Compound	Space group	System	Theory	Remark	Result
3C-SiC	F-43m	-	r2SCAN meta-GGA	doubtful: it includes the strain energy of another functional's geometry	energy per atom referenced to the P63mc structure 0.23 meV per atom
CsCl-type cesium bromide	-	(110) in-plane biaxial strain of -1.2%	DFT-LDA	-	wavenumber of the lowest-lying optical phonon at the Brillouin zone centre (negative if imaginary) 82.50 1/cm